First-principles data

With r²SCAN+rVV10, we obtain for LaO3Sr2 [R-3m, no. 166] a mean absorption of a small sphere in water from 400 to 700 nm of 4.8 μm² per μm³.
Calculations on SnBi6Sb2Se [R3m] with r²SCAN+rVV10 yield a mean absorption of a small sphere in water from 400 to 700 nm of 8.0 μm² per μm³.
With DFT-PBEsol, we obtain for Ta2Zn3Al14Ge [R-3m] (wavelength: 633, thickness: 10) a mean absorption of a small sphere in water from 400 to 700 nm of 6.3 μm² per μm³, a mean absorption of a small sphere in water from 700 to 1350 nm of 1.2 μm² per μm³ and a mean ε2 of the transitions between bands from 800 to 2500 nm of 123.5.
Calculations on IrY2Zr [Pnma, no. 62] (wavelength: 633, thickness: 10) with DFT-r2SCAN yield a mean absorption of a small sphere in water from 400 to 700 nm of 17.1 μm² per μm³, a mean absorption of a small sphere in water from 700 to 1350 nm of 5.5 μm² per μm³ and a mean ε2 of the transitions between bands from 800 to 2500 nm of 35.2.
With DFT-PBEsol, we obtain for Ca5RhSm2 [C2/m, no. 12] (wavelength: 633, thickness: 10) a mean absorption of a small sphere in water from 400 to 700 nm of 35.6 μm² per μm³, a mean absorption of a small sphere in water from 700 to 1350 nm of 7.3 μm² per μm³ and a mean ε2 of the transitions between bands from 800 to 2500 nm of 27.6.
Calculations on Bi2CdO [Pmna, no. 53] (wavelength: 1550, thickness: 10) with DFT-r2SCAN yield a mean absorption of a small sphere in water from 400 to 700 nm of 12.9 μm² per μm³, a mean absorption of a small sphere in water from 700 to 1350 nm of 2.2 μm² per μm³ and a mean ε2 of the transitions between bands from 800 to 2500 nm of 68.2.